Calculated properties

- Ba2MnTiO6 (R3m): HSE calculated E$_{g}$ 3.6 eV